{"formula": "amorphous SiO2 surface with an OH density of 4.1 nm⁻²", "case": "reaction O-H* + Ru(EtCp)2 → O-Ru(EtCp)* + EtCpH (Ru(EtCp)2 = bis(ethylcyclopentadienyl)ruthenium) at a full inhibitor layer of (dimethylamino)dimethyl(3,3,3-trifluoropropyl)silane (bound by SiMe2(C2H4CF3)(NMe2) + H* → SiC5H10F3* + C2H7N; 2.1 per nm²), 1.45 nm² cell", "xc": "r²SCAN+rVV10", "remark": "not checked against measurements; an unconfirmed saddle; one patch of a glass that a learned potential made; the slab has a lower form", "apparent activation energy relative to the separated reactants [eV]": 1.97, "activation barrier relative to the adsorbed state [eV]": 2.78}